Within PBEsol, ZrTiN2 (P4/mmm) is found to have a density of 6.489 g/cm³, a mean distance to the nearest neighbour of 2.201 Å, a lattice constant a of 3.116 Å, a lattice constant c of 4.403 Å and a mean distance from the Ti site to its 6 nearest neighbours of 2.203 Å.

Experimentally, TlNa (Fd-3m) has a = 7.488 Å (TlNa type (B32)). Within PBE, Zintl phase TlNa is found to have a density of 6.663 g/cm³, a mean distance to the nearest neighbour of 3.326 Å, a lattice constant a of 7.682 Å and a mean distance from the Tl site to its 8 nearest neighbours of 3.326 Å.

Within rev-vdW-DF2, Si6O (P-31m) is found to have a density of 3.097 g/cm³, a mean distance to the nearest neighbour of 2.272 Å, a lattice constant a of 5.086 Å, a lattice constant c of 4.416 Å and a mean distance from the Si site to its first shell of neighbours of 2.272 Å.

Within PBEsol, Hg3S2Se (Cc) is found to have a density of 7.791 g/cm³, a mean distance to the nearest neighbour of 2.560 Å, a lattice constant a of 7.298 Å, a lattice constant b of 12.65 Å, a lattice constant c of 7.295 Å and a β of the conventional cell of 109.4 °.

Within PBEsol, AlFeLu2O6 (I4/m) (remark: not the ground state) is found to have a density of 8.578 g/cm³, a mean distance to the nearest neighbour of 1.943 Å, a lattice constant a of 5.266 Å, a lattice constant c of 7.382 Å and a mean distance from the Fe site to its 6 nearest neighbours of 1.948 Å.

WSnSe5 (Pmn2_1) (2.5 GPa) was studied in PBE, where its density equals 6.348 g/cm³, its mean distance to the nearest neighbour equals 2.454 Å and its mean distance from the Sn site to its 5 nearest neighbours equals 2.776 Å.

A15 GaMo3 (Pm-3n) (+1.2% isotropic strain within the (110) plane) was studied in PBEsol, where its density equals 9.861 g/cm³, its mean distance to the nearest neighbour equals 2.533 Å, its shortest distance from Ga to its first shell of neighbours equals 2.732 Å, its longest distance from Ga to its first shell of neighbours equals 2.774 Å and its strain normal to the (110) plane equals -0.938 %.

GaAuRu2 (P4/mmm) was studied in PBEsol, where its density equals 13.49 g/cm³, its mean distance to the nearest neighbour equals 2.608 Å, its lattice constant a equals 2.996 Å, its lattice constant c equals 6.430 Å and its mean distance from the Ru site to its 13 nearest neighbours equals 2.780 Å.

Nb3CO2 (P-3m1) was studied in PBEsol, where its density equals 8.159 g/cm³, its mean distance to the nearest neighbour equals 2.197 Å, its lattice constant a equals 2.941 Å, its lattice constant c equals 17.53 Å and its mean distance from the O site to its 6 nearest neighbours equals 2.291 Å.

Within PBEsol, PbNiS2 (P-3m1) is found to have a density of 7.537 g/cm³, a mean distance to the nearest neighbour of 2.501 Å, a lattice constant a of 3.461 Å, a lattice constant c of 7.010 Å and a mean distance from the Pb site to its 8 nearest neighbours of 3.182 Å.

MoWSe4 (P-6m2) was studied in PBE+D3(BJ), where its density equals 8.197 g/cm³, its mean distance to the nearest neighbour equals 2.533 Å, its lattice constant a equals 3.288 Å, its lattice constant c equals 12.89 Å and its mean distance from the Mo site to its 6 nearest neighbours equals 2.529 Å.

WTaO4 (Cmmm) was studied in PBEsol, where its density equals 10.45 g/cm³, its mean distance to the nearest neighbour equals 1.992 Å, its lattice constant a equals 7.009 Å, its lattice constant b equals 7.054 Å, its lattice constant c equals 2.756 Å and its mean distance from the W site to its 6 nearest neighbours equals 2.022 Å.

Ga2InAs3 (P3m1) was studied in PBEsol, where its density equals 5.404 g/cm³, its mean distance to the nearest neighbour equals 2.479 Å, its lattice constant a equals 4.104 Å, its lattice constant c equals 10.09 Å and its mean distance from the As site to its 4 nearest neighbours equals 2.518 Å.

Within r2SCAN, Mo8N5 (P-4m2) is found to have a density of 9.264 g/cm³, a mean distance to the nearest neighbour of 2.107 Å, a lattice constant a of 4.199 Å, a lattice constant c of 8.514 Å and a mean distance from the Mo site to its first shell of neighbours of 2.135 Å.

When IrAl (Pm-3m) is measured, the density is 13.709 g/cm³ (X-ray) and a = 2.985 Å (B2). B2 IrAl was studied in PBE, where its density equals 13.26 g/cm³, its mean distance to the nearest neighbour equals 2.612 Å, its lattice constant a equals 3.017 Å and its mean distance from the Ir site to its 8 nearest neighbours equals 2.612 Å.

W2MoSe9 (Cmmm) was studied in PBEsol, where its density equals 5.122 g/cm³, its mean distance to the nearest neighbour equals 2.445 Å, its lattice constant a equals 9.498 Å, its lattice constant b equals 16.44 Å, its lattice constant c equals 4.876 Å and its mean distance from the Se site to its 2 nearest neighbours equals 2.451 Å.

Within PBEsol, AlTiSc2O6 (P4/mmm) is found to have a density of 4.239 g/cm³, a mean distance to the nearest neighbour of 1.989 Å, a lattice constant a of 5.230 Å, a lattice constant c of 3.734 Å and a mean distance from the Sc site to its 12 nearest neighbours of 2.624 Å.

InAuRb2I6 (P4/mmm) was studied in PBE, where its density equals 4.846 g/cm³, its mean distance to the nearest neighbour equals 3.173 Å, its lattice constant a equals 5.949 Å, its lattice constant c equals 12.05 Å and its mean distance from the Rb site to its 12 nearest neighbours equals 4.233 Å.

SnTiPb2O6 (P4/mmm) was studied in PBEsol, where its density equals 8.785 g/cm³, its mean distance to the nearest neighbour equals 2.139 Å, its lattice constant a equals 5.645 Å, its lattice constant c equals 4.015 Å and its mean distance from the Pb site to its 12 nearest neighbours equals 2.828 Å.

InB6N7 (Fmm2) was studied in r2SCAN+D3(BJ), where its density equals 3.372 g/cm³, its mean distance to the nearest neighbour equals 1.478 Å, its lattice constant a equals 6.448 Å, its lattice constant b equals 18.77 Å, its lattice constant c equals 4.519 Å and its mean distance from the In site to its 3 nearest neighbours equals 1.950 Å.

Within PBEsol, In3ClBr2 (P-6m2) is found to have a density of 4.591 g/cm³, a mean distance to the nearest neighbour of 3.189 Å and a mean distance from the In site to its 6 nearest neighbours of 3.207 Å.

Zn4OSe3 (R3m) was studied in PBEsol, where its density equals 5.461 g/cm³, its mean distance to the nearest neighbour equals 2.259 Å, its lattice constant a equals 3.819 Å, its lattice constant c equals 37.16 Å and its mean distance from the O site to its 4 nearest neighbours equals 2.167 Å.

When ZnS (phase not stated) is measured, the density is 4.102 g/cm³. ZnS (P6222) was studied in PBEsol, where its density equals 4.661 g/cm³, its mean distance to the nearest neighbour equals 2.356 Å, its lattice constant a equals 3.743 Å, its lattice constant c equals 8.586 Å and its mean distance from the S site to its 4 nearest neighbours equals 2.356 Å.

In experiments on AgCl (cerargyrite, Fm-3m), the density is 5.55 g/cm³ (298 K). Within rev-vdW-DF2, TlI-type AgCl is found to have a density of 5.920 g/cm³, a mean distance to the nearest neighbour of 2.732 Å, a lattice constant a of 3.737 Å, a lattice constant b of 10.98 Å, a lattice constant c of 3.919 Å and a mean distance from the Ag site to its 5 nearest neighbours of 2.761 Å.